formula	system	method	remark	binding energy of NH at the defect relative to a free NH radical (positive if bound), same charge 0 before and after [eV]	energy needed to detach the bound NH as a free radical when the Fermi level lies at the conduction band minimum (CBM) of amorphous HfO2 [eV]
O-vacancy defect with NH added, near the a-HfO2/a-SiO2 heterointerface	z = 1.2 Å into amorphous HfO2, with z = 0 at interface 1	r²SCAN	one site in one model; not checked against measurements	7.05	7.05